formula	space group	case	measured	theory	WF [eV]
cubic ZrCu4Al(1 1 0) slab	F-43m	-	-	DFT (r2SCAN)	4.5
trigonal MgIn4As4Te(0001) slab	P-3m1	-	-	r2SCAN+rVV10	6.5
hexagonal NiZn3(21-30) slab	P63/mmc	ISPIN = 1	-	DFT (r2SCAN)	4.3
hexagonal Mn2ZnC(10-10) slab	P63/mmc	-	-	DFT (r2SCAN)	4.3
GaTiTeSeSCl	P-3m1	(0001) surface	-	r2SCAN+D4	4.8
C49 HfGe2(1 3 1) slab	-	-	-	DFT (r2SCAN)	4.4
tetragonal Nb4SiS4(1 0 0) slab	I4/mcm	-	-	DFT (PBEsol)	5.4
tetragonal Nb4O(1 0 0) slab	I4/mmm	-	-	DFT (r2SCAN)	3.9
bcc Cr(3 1 0) slab	-	-	Cr (Im-3m): work function = 4.6 eV (clean surface)	DFT (r2SCAN)	3.7
orthorhombic CoAu4Al4(0 1 0) slab	Cmmm	ISPIN = 1	-	DFT (r2SCAN)	4.9
Hf5Ge3Si	P63/mcm	(11-22) surface	-	DFT (r2SCAN)	4.1
Fe4CoAl	P4/mmm	(110) surface	-	DFT (r2SCAN)	4.8